crystal  symmetry  case  method  remark  result
V5Se4  I4/m  (110) surface, 19.5 Å film  LDA  -  density of states within about 0.2 eV of the Fermi energy 0.825 states/eV per atom
FeCoPt  I4mm  (100) surface, 6.7 Å film  r2SCAN  -  density of states within about 0.2 eV of the Fermi energy 0.711 states/eV per atom; spin polarization near E_F -51.18 %; largest atomic spin magnetic moment 3.143 μB
CoGeHf(0 0 1)  No. 62  7.1 Å film  PBEsol  -  density of states within about 0.2 eV of the Fermi energy 0.876 states/eV per atom
NiPd2Te2(1 1 0)  No. 72  10.9 Å film  HSE06  -  density of states within about 0.2 eV of the Fermi energy 0.381 states/eV per atom
Al2C2CrV3(11-20)  No. 156  5.7 Å film  r2SCAN  doubtful  density of states within about 0.2 eV of the Fermi energy 0.597 states/eV per atom; spin polarization near E_F 10.79 %; largest atomic spin magnetic moment 2.740 μB
Pt3Sn  No. 194  -  r2SCAN  -  density of states within about 0.2 eV of the Fermi energy 0.530 states/eV per atom
Au3Sb2  Pbam  (010) surface, 16.8 Å film  HISS+SOC  doubtful  density of states within about 0.2 eV of the Fermi energy 0.312 states/eV per atom
NSnTi2(11-20)  No. 160  7.7 Å film  HSE12s  -  density of states within about 0.2 eV of the Fermi energy 0.389 states/eV per atom